LiNCO [Cmcm] was studied in DD-PBE0, where its calculated min. direct gap equals 8.930 eV.